DFT-r2SCAN gives Na2MgIn [F-43m] a minimum over directions of the phonon-limited resistivity ρ at 300 K (r2SCAN, with SOC correction if any) of 15.05 uOhm cm. DFT-r2SCAN predicts that the (301) surface of Nb8Os [I4/mmm] has a surface formation energy of 2.4 J m⁻². DFT-r2SCAN gives Ba2Ag3InSn4(1 1 0) surface [P-4m2] an E_vac − EF of 3.6 eV. Boltzmann equation in r2SCAN, with Mg's mass set to 65.4 gives Mg2InPN4 [Pmn2_1] (temperature: 300, mass of: Mg, mass: 65.4) a directionally averaged κL at 300 K from the r2SCAN phonon BTE with one element's mass altered of 31.94 W m-1 K-1, a phonon thermal conductivity κph in the highest-κ direction at 300 K, from the Boltzmann equation with r2SCAN and a modified mass for one element of 35.43 W m-1 K-1, a minimum over directions of the lattice thermal conductivity κl at 300 K from r2SCAN Boltzmann transport with mass substitution on one element of 27.27 W m-1 K-1, a r2SCAN-BTE phonon thermal conductivity anisotropy factor (highest/lowest direction) at 300 K after changing the atomic mass of one element of 1.30, an orientationally averaged lattice thermal conductivity κl at 300 K with monoisotopic elements and mass substitution on one species (Peierls–Boltzmann equation, r2SCAN) of 33.29 W m-1 K-1 and a mean relative phonon linewidth at 300 K (BTE, r2SCAN, one element's mass changed) of 0.78 %. DFT-r2SCAN gives Bi3SbO7 [P-1] a formation energy per atom of -1.4 eV/atom. Boltzmann equation in the hybrid HSE06 predicts that CdP4 [P2_1/c] has a relative weight of the Wigner coherence term in κ_lat at 300 K (BTE with the HSE06 hybrid functional) of 13.88 %, a highest-to-lowest directional ratio of lattice thermal conductivity κl at 300 K obtained by solving the BTE with HSE06 of 2.34, a κL along the lowest-κ direction at 300 K (HSE06, BTE) of 0.56 W m-1 K-1, a phonon ⟨Γ/ω⟩ at 300 K (HSE06, BTE) of 6.78 % and a κl,avg (HSE06, T = 300 K) of 1.01 W m-1 K-1. r2SCAN+U gives NbV3O8 [Cmmm] a mass density of 4.96 g/cc and an energy relative to the most stable decomposition products of 14 meV per atom. DFT-r2SCAN predicts that δ1-LiZnPO4 has a shear modulus μ of 31 GPa and a Young's modulus of elasticity of 80 GPa. DFT-r2SCAN gives OsSn(1 0 0) surface [P2_13] (remark: may be polar) a surface formation energy of 1.1 J m⁻². DFT-r2SCAN predicts that La4Zn2O [I4/mmm] has a resistivity ρ at 300 K of 53 uOhm cm. r2SCAN+rVV10, without spin-orbit coupling, averaged at 300 K, over all directions gives BiInSe [Pnma] an average hole effective mass of 0.61 m₀. DFT-HSE06 predicts that ordered Mg0.4Zn0.6Te0.2S0.8 [I-4m2] has a magnetic moment per atom of 0.0 μB per atom.